First-principles data

Ge3 Si1 (space group #115), +3% strain along [001], no Poisson relaxation by r²SCAN => mean nearest-neighbour distance 2.444 Å, minimum first-shell coordination distance d_min of Si 2.434 Å, distance from Si to its farthest first-shell neighbor 2.434 Å
Nb1 P2 Ta1 (space group #25), biaxially strained by +1.5% in the (010) plane, cell otherwise fixed by r²SCAN => mean nearest-neighbour distance 2.557 Å, minimum first-shell coordination distance d_min of Ta 2.548 Å, distance from Ta to its farthest first-shell neighbor 2.563 Å
Al4 Ga1 N5 (space group #87), +1.5% strain along [001], no Poisson relaxation by r²SCAN => mean nearest-neighbour distance 2.014 Å, minimum first-shell coordination distance d_min of N 2.004 Å, distance from N to its farthest first-shell neighbor 2.081 Å
wurtzite ZnO, biaxially strained by +1.6% in the (101̄0) plane, cell otherwise fixed by r²SCAN => mean nearest-neighbour distance 1.994 Å, minimum first-shell coordination distance d_min of O 1.994 Å, distance from O to its farthest first-shell neighbor 2.001 Å
Cd1 Hg1 S1 Se3 Zn2 (space group #8), biaxially strained by +1.5% in the (001) plane, cell otherwise fixed by HSE06 => mean nearest-neighbour distance 2.498 Å, minimum first-shell coordination distance d_min of Zn 2.437 Å, distance from Zn to its farthest first-shell neighbor 2.510 Å
Cu3 In1 Y2 (space group #99), keeping the Y₂AgCu₃ lattice by r²SCAN => mean nearest-neighbour distance 2.710 Å, mean In-site bond distance (CN = 14) 3.159 Å
Br1 Cl1 H2 O2 Pb1 Sr1 (space group #8), +3% strain along [100], no Poisson relaxation by r²SCAN => mean nearest-neighbour distance 1.795 Å, minimum first-shell coordination distance d_min of Sr 2.493 Å, distance from Sr to its farthest first-shell neighbor 2.571 Å
Ga1 Zr1 (space group #123), keeping the ZrAl lattice by r²SCAN => mean nearest-neighbour distance 2.992 Å, mean Ga-site bond distance (CN = 12) 3.007 Å
Al1 In1 (space group #11), keeping the InSn lattice by PBEsol => mean nearest-neighbour distance 3.024 Å, mean Al-site bond distance (CN = 12) 3.290 Å
Cu2 Ge1 Mg1 Se4 (space group #121), keeping the Cu₂CdGeSe₄ lattice by r²SCAN => mean nearest-neighbour distance 2.443 Å, mean Mg-site bond distance (CN = 4) 2.613 Å
SrTiO3 (space group P21/m), +3% uniaxial strain along [001], other dimensions held by r²SCAN => mean nearest-neighbour distance 1.966 Å, minimum first-shell coordination distance d_min of Ti 1.752 Å, distance from Ti to its farthest first-shell neighbor 2.021 Å
B1 Ga2 In1 P4 (space group #160), keeping the InGa₂BAs₄ lattice by r²SCAN => mean nearest-neighbour distance 2.325 Å, average P-site bond length (first coordination sphere) 2.403 Å